[DLPNO-CCSD(T)/CBS//B3LYP-D4 plus ωB97M-V/SMD solvation with no outer waters] the aqueous equilibrium [Au(H2O)2]⁺ + C3H4N2 ⇌ [Au(C3H4N2)(H2O)]⁺ + H2O, ligand, in any protonation state: imidazole (remark: the same calculation in ωB97M-V/SMD missed its lab check; the method's mean absolute error on like measurements is 9.5 log units): log K for binding at 25 °C = 14.9
[harmonic transition-state theory on RPBE//rev-vdW-DF2] dissociation of adsorbed CH3OH into adsorbed CH3O and H on F-precovered Ir(111) (13.6 F atoms per nm²), slab area 1.03 × 10⁻¹⁴ cm² per cell: lg(k_fwd/s⁻¹) at 200 °C = -3.2, lg(k_fwd/s⁻¹) at 300 °C = -0.2, lg(k_fwd/s⁻¹) at 400 °C = 1.9, log10(k_rev/s⁻¹) at 300 °C, per site at unit coverages = 9.6
[optB86b-vdW] 4-layer MoS2 with AbA BcB CaC AcA stacking, stacking notation starts at the bottom, capitals mark anions (remark: not checked against measurements): vacuum-aligned VBM (upper-side vacuum) = -5.555 eV, conduction-band minimum (CBM) measured from the upper-surface vacuum level = -4.544 eV
[r2SCAN-D4//ωB97X-D3(BJ)] gas-phase dissociative ionization e⁻ + NbF4(NHMe) → NbF3(NHMe)⁺ + F + 2 e⁻ (remark: not checked against measurements): thermochemical threshold at 0 K = 12.49 eV
[PBEsol ΔSCF on r2SCAN+rVV10 geometries] (101) face of alpha-cristobalite SiO2 carrying 4.9 hydroxyls per square nanometre as single silanols, N atom (in a molecule with no bond to the surface; bonded to 2 C and Si; accepting an H bond from O; one of 2 alike) of intact adsorbed SiH2(NEt2)2, surface coverage 0.61 nm⁻² (remark: not checked against measurements): core-level N 1s binding-energy shift (relative to N bonded to 2 C and Si in gaseous SiH2(NEt2)2) = 0.66 eV
[r2SCAN ΔSCF] β-Si3N4, P_Si–C_Si center, charge -3, atom: N with 1 P at 1.53 Å and 1 Si at 1.64 Å, 1.5 Å from the defect (remark: such values missed their lab check): N 1s core-level shift relative to the same site in the perfect crystal = -3.03 eV, N 1s binding energy minus its site-averaged value in the defect-free lattice = -2.93 eV, initial-state contribution to the N 1s core-level shift relative to the same site in the perfect crystal = -2.91 eV, final-state relaxation contribution to the N 1s BE shift from the perfect-lattice value at the same site = -0.12 eV
[B2GP-PLYP-D3(BJ)//ωB97X-D3(BJ)] gas-phase dissociative electron attachment e⁻ + LaHEt2 → LaEt2 + H⁻ (remark: not checked against measurements): thermochemical threshold at 0 K = 2.39 eV
[rev-vdW-DF2] elementary step Mo(CO)2* → Mo(CO)* + CO* on the Mo/N termination of β-Mo2N(001) (remark: the saddle has no imaginary mode on a rigid slab): transition-state Mo–C bond length for the bond being broken = 3.00 Å, q_Bader(ads) at the TS = -1.33 e, zero-point energy correction to the forward activation energy = 0.00 eV
[ωB97X-D3(BJ)] the reactant complex of the gas-phase reaction Al(CH3CH(CH3)O)(CH3)2 + cyclo[OSiH2OSiH2OSiH2OSiH2] → Al(OSiH2OSiH2OSiH2OSiH2CH3)(CH3CH(CH3)O)(CH3), singlet; second reactant: a molecular model of a siloxane ring of four Si; surface modeled: silica: distance between the Al and C atoms whose bond is broken in the reaction = 1.95 Å, bond order (Mayer) of the Al–C bond broken on going from reactants to products = 1.15, distance between the Si and O atoms whose bond is broken in the reaction = 1.67 Å, bond order (Mayer) of the Si–O bond broken on going from reactants to products = 0.98, Al–O separation for the bond created by the reaction = 1.89 Å, Al-O MBO (bond formed on reaction) = 0.55
[r2SCAN-D4//ωB97X-D3(BJ)] gas-phase ion-pair formation e⁻ + AlH3(NHMe2) → AlH3⁻ + HNMe2⁺ + e⁻ (remark: not checked against measurements): thermochemical threshold at 0 K = 8.78 eV
[r2SCAN] InGaZnO4 (amorphous, quench rate = 270 K/ps), O atom (bonded to 2 In, 1 Ga and 1 Zn; 2.63 Å from the defect) at an O vacancy holding two H (charge +2; as one H on metal and a hydroxyl; the missing O was bonded to 2 In, 1 Ga and 1 Zn; nearest metals Ga at 1.7 Å, Zn at 2.2 Å, In at 2.3 Å, In at 2.3 Å and In at 3.7 Å) (remark: such values missed their lab check; a learned potential made the glass): C_Q (e²qQ/h) of ¹⁷O = 0.79 MHz, quadrupolar asymmetry parameter ηQ = 0.43
[CCSD(T)//ωB97X-D3(BJ)] gas-phase EI fragmentation pathway SiF3(OSiH3) + e⁻ → [SiF3]⁺ + SiH3O + 2e⁻ (remark: not checked against measurements): thermochemical threshold at 0 K = 15.38 eV
[r2SCAN] a-In–Ga–Zn–O with cation ratio In:Ga:Zn = 4:1:1, In atom (neighbours O at 2.13, 2.17, 2.18, 2.23, 2.24 and 2.30 Å; nearest metal In at 3.17 Å), quenched, defect-free, sample ID 2 (remark: not checked against measurements; a learned potential made the glass): In 1s BE shift (initial state only) vs. mean In BE of the defect-free film = 0.05 eV
[r2SCAN+rVV10] polar Pca2₁ phase of ZrO2 with 6.25 cat.% Si, ε_biax = -3%, (001) film, one Zr30Si2O64 SQS, monodomain, axes: 1 long, 3 along P (P = 0 in fluorite): frozen-ion elastic constant C33 = 426 GPa
[r2SCAN] amorphous gallium-zinc oxide (1:5 Ga:Zn), O atom (bonded to 1 Ga and 3 Zn; 3.18 Å from the defect) at interstitial H (charge -1; as a hydroxyl; nearest metals Zn at 2.3 Å, Zn at 2.4 Å, Ga at 2.5 Å, Zn at 2.5 Å and Zn at 2.6 Å) (remark: not checked against measurements; a learned potential made the glass; it may ionize in a larger cell; metals trap two of the electrons, and in HSE06 such forms are almost never as stable as charge +1; includes a lasting rearrangement of the glass; without the cell's charged background, about 0.2 eV higher per unit of positive charge; with the core hole its sign may differ): O 1s BE shift (initial state only) vs. mean O BE of the defect-free film = 0.59 eV, initial-state chemical shift of the O 1s XPS binding energy from the same atom's defect-free value = -0.06 eV
[RPBE] interstitial fluorine at the Σ3 (112)[1-10] symmetric tilt GB in NiAl (CsCl structure type), solute concentration at the boundary of 1 atom/0.80 nm² (remark: not checked against measurements): Rice-Wang strengthening energy per solute atom (positive = strengthening, negative = embrittling), solute in its most stable site on either fracture surface = -3.69 eV
[PW6B95-D3(BJ)//ωB97X-D3(BJ)] gas-phase reaction HfCpCl3 + Si(OH)2(OSiH3)2 → Hf(OSi(OH)(OSiH3)2)CpCl2 + HCl, second reactant: a molecular model of a geminal silanol; surface modeled: silica (remark: not checked against measurements): 298 K reaction enthalpy = -12.2 kJ mol⁻¹
[CCSD(T)//ωB97X-D3(BJ)] the gas-phase dissociative electron attachment e⁻ + GaMeBr → GaBr + CH3⁻ (remark: not checked against measurements): thermochemical threshold at 0 K = 0.78 eV
[r2SCAN+rVV10//rev-vdW-DF2] fragmentation of adsorbed W(CO)6 into W(CO)5 and CO adspecies on Si-terminated t-WSi2(112) (remark: the same calculation in rev-vdW-DF2 missed its lab check; the barrier may be far too high, as the path may not begin at the reactant's lowest pose): activation energy (Ea) relative to the adsorbed reactant state = 0.18 eV, energy of the activated complex relative to the reactant in the gas phase = -0.75 eV
[PBE0-D3(BJ)//ωB97X-D3(BJ)] gas-phase dissociative ionization e⁻ + Ni(OMe) → Ni + OCH3⁺ (rearranged) + 2 e⁻ (remark: not checked against measurements; the double hybrid and the other functionals disagree): thermochemical threshold at 0 K = 9.93 eV
[r2SCAN] CoSi in P213, freestanding 2.41 nm (100) film, 44-atomic-layer slab, Co/Si termination on both sides, each cleaved 0.87 Å above the next Co/Si layer, in-plane current along the more conductive <100> direction at 300 K (remark: not checked against measurements; magnetic here, unlike the bulk, perhaps spuriously; functionals differ widely on its moments): ballistic conductance per unit width = 4.66 G₀/nm, Sharvin conductance per unit area = 0.150 ×10¹⁵ S/m², ballistic conductance per area normalized to the bulk value = 2.28, conductivity relative to bulk at the same constant relaxation time = 2.90, majority-spin fraction of the ballistic conductance = 59 %
[PBEsol] S at the Σ27 (115) symmetric tilt grain boundary (tilt axis [1-10]) in fcc Cu, solute concentration at the boundary of 1 atom/1.00 nm² (remark: only its sign in r2SCAN was checked against measurements; the fracture surfaces are metastable): Rice-Wang embrittlement energy per solute atom, signed negative for embrittlers and positive for cohesion enhancers, solute not redistributed after cleavage = -1.33 eV
[CCSD(T)//PBE0-D3(BJ)] the gas-phase reaction GeMe2 → GeMe + Me (remark: a structure keeps a stray imaginary mode): BDE_298 = 265.2 kJ mol⁻¹
[rev-vdW-DF2] C adlayer on MnP-structured RhSi(011), Si-terminated, indexed in the b < a < c axis setting, slab area 1.58 × 10⁻¹⁴ cm² per cell (remark: not checked against measurements; the surface itself rearranges; lies above a mixture of thinner and denser layers in rev-vdW-DF2): E_form per adsorbate (mean, 5.1 nm⁻², reference states CH4(g), H2(g)) = 2.98 eV, E_form per adsorbate (mean, 7.6 nm⁻², reference states CH4(g), H2(g)) = 3.00 eV